Calculated properties

With M06-SX, we obtain for Zr2GeAsTe2 (P-4m2) a density of states within about 0.2 eV of the Fermi energy of 0.209 states/eV per atom.

Calculations on Al2Fe3Mn (Cmmm) (under 2 GPa) with DFT (PBEsol) yield a density of states within about 0.2 eV of the Fermi energy of 1.071 states/eV per atom, a near-EF spin polarization of 41.90 % and a maximum spin magnetic moment on a single atom of 1.644 μ_B.

Calculations on Hf4Si2GeZn (P-6m2) with WC yield a density of states within about 0.2 eV of the Fermi energy of 0.553 states/eV per atom.

Calculations on Ta2W3Mo4 (P-3m1) with HISS yield a density of states within about 0.2 eV of the Fermi energy of 0.259 states/eV per atom.

Calculations on Co3HoB2 (P6/mmm) with DFT (r2SCAN) (remark: doubtful) yield a density of states within about 0.2 eV of the Fermi energy of 0.968 states/eV per atom and a near-EF spin polarization of -66.35 %.

Calculations on CoOsZrHf (F-43m) with DFT (PBEsol) yield a density of states within about 0.2 eV of the Fermi energy of 0.503 states/eV per atom, a mean Fermi velocity ⟨vF⟩ of 4.081 10⁵ m/s, a near-EF spin polarization of 39.51 %, a Hill-averaged shear modulus GH of 78.87 GPa, a Hill Young's modulus EH of 208.2 GPa and a C11 of 299.9 GPa.

With LDA (VWN), we obtain for AsS2 (P-3m1) a density of states within about 0.2 eV of the Fermi energy of 0.472 states/eV per atom and a mean Fermi velocity ⟨vF⟩ of 4.793 10⁵ m/s.

Calculations on Cd3Sn2Se2Te3 (R-3m) with DFT (r2SCAN) yield a density of states within about 0.2 eV of the Fermi energy of 0.158 states/eV per atom.

With TM, we obtain for LaTlInAsSe4 (P2/m) a density of states within about 0.2 eV of the Fermi energy of 0.078 states/eV per atom.

Calculations on IrMnO4 (P2/m) with rVV10 yield a density of states within about 0.2 eV of the Fermi energy of 0.477 states/eV per atom, a near-EF spin polarization of 45.05 % and a maximum spin magnetic moment on a single atom of 2.624 μ_B.

With DFT (PBEsol), we obtain for GaNb3N (Cmcm) (+1.6% (001) biaxial strain, out-of-plane dimension fixed) a density of states within about 0.2 eV of the Fermi energy of 0.514 states/eV per atom, an energy relative to the unstrained structure of 10.74 meV/atom and a mean in-plane normal stress in the tension-positive convention of 7.244 GPa.

Calculations on Mo2TiSi3Ge3 (C2) (uniaxial [010] strain of -1.2%) with DFT (PBEsol) yield a density of states within about 0.2 eV of the Fermi energy of 0.403 states/eV per atom, an energy relative to the unstrained structure of 2.113 meV/atom and a uniaxial stress σ (positive in tension) of -4.074 GPa.